Simulation summary

formula	space group	case	method	remark	result
perovskite KCuF3	I4/mcm	at 300 K	DFT-r2SCAN	-	ω at 50% κ_ph accumulation 77 cm^-1; ω at 90% κ_ph accumulation 300 cm^-1
SnZrO₄	#15	mobile electrons	r2SCAN+SOC	-	maximum PF/τ at 300 K 9.2 ×10¹⁰ W/(m K² s); maximum PF/τ at 600 K 22 ×10¹⁰ W/(m K² s); maximum PF/τ at 900 K 38 ×10¹⁰ W/(m K² s)
CrNdS₃	#62	-	r2SCAN and PBEsol+U	-	frequency of the strongest IR mode 243 cm^-1; integrated molar absorption coefficient of the strongest IR band 483 km/mol; sum of infrared (IR) band intensities 2233 km/mol; highest polar longitudinal optical phonon frequency 380 cm^-1
BiMg₃N	#221	mobile electrons	r2SCAN+SOC	The undoped crystal's own electrons and holes change the coefficient by 10 μV/K or more up to 10¹⁸ per cm³ at 900 K, and the second set's often at heavier doping and lower temperature too. Those values hang on the gap, and on giving electrons and holes the same relaxation time. r2SCAN usually makes a gap too narrow. HSE06 gives these bands a gap of 0.80 eV	Seebeck coefficient at 300 K and a carrier concentration of 1e+18 cm⁻³ -397 μV/K; Seebeck coefficient at 300 K and a carrier concentration of 1e+19 cm⁻³ -208 μV/K; Seebeck coefficient at 300 K and a carrier concentration of 1e+20 cm⁻³ -68 μV/K; Seebeck coefficient at 300 K and a carrier concentration of 1e+21 cm⁻³ -29 μV/K